| Crystal | Space group | System | Method | Remark | Result |
|---|---|---|---|---|---|
| TiCd intermetallic | P4/nmm | (100) face, d_slab = 8.6 Å | r2SCAN | - | density of states within about 0.2 eV of the Fermi level 0.933 states/eV per atom |
| Al3PAs2 | P3m1 | - | PBEsol | - | lattice constant a 3.967 Å; lattice constant c 9.718 Å |
| GeBi2Te4 | R3m | neutral vacant Te site (next to 3 Bi and 3 Ge), pure-element reservoirs, 28-atom supercell | r²SCAN+rVV10 | - | formation energy 1.92 eV |
| MoSSe | P63mc | 2D sheet, 1-layer | HSE06@PBE | doubtful | ionization energy 5.42 eV |
| TaNbC2 | C2/m | - | PET-OMat-S (machine-learned potential) | - | lowest optical phonon at the zone centre (negative if imaginary) 81.77 cm⁻¹ |
| fluorite-type CoSi2 | - | - | r2SCAN | - | density of states within about 0.4 eV of the Fermi level 0.323 states/eV per atom |
| Mg2Cd intermetallic | Cmcm | (001) face, d_slab = 10.1 Å | PBE | - | surface energy 0.54 J/m² |
| BaS2 | C2/c | neutral Ba vacancy, 24-atom cell | r2SCAN | - | net spin moment of the cell 2 μB; largest spin moment on one atom 0.108 μB |
| Al2AsSb | P1 | neutral Al vacancy (site 5 of 6), 24-atom cell | PBEsol | - | mean outward shift of the defect site's first shell of neighbours -0.256 Å; largest shift of a host atom 0.483 Å |
| Mg3NF3 | Pm-3m | neutral native N interstitial, 28-atom host supercell | PBE+D3(BJ) | - | net spin moment of the cell 1 μB; largest spin moment on one atom 0.487 μB |
| Nb3AlCN3 | Pmm2 | - | PBEsol | doubtful: it includes the strain energy of another functional's geometry | formation energy -0.98 eV per atom |
| InAlNSb | P3m1 | - | PBEsol | - | density of states within about 0.4 eV of the Fermi level 0.230 states/eV per atom |
| HfNBr | Pmmn | 2D sheet, 2 ML | r²SCAN+rVV10 | - | ionization energy 6.39 eV |
| wurtzite CdSe(10-10) | - | d_slab = 14.9 Å | PET-MAD-S 1.6 (machine-learned potential) | - | surface energy 0.33 J/m² |
| TiWO5 | Pmn21 | - | PBE | - | lowest optical phonon at the zone centre (negative if imaginary) 23.60 cm⁻¹ |
| indium gallium aluminum antimonide In3GaAlSb5 | R3m | Hf substituting for In (site 2 of 3), 1/12 substitution | HSE06+D3(BJ) | doubtful | net spin moment of the cell 0.500 μB; largest spin moment on one atom 0.172 μB |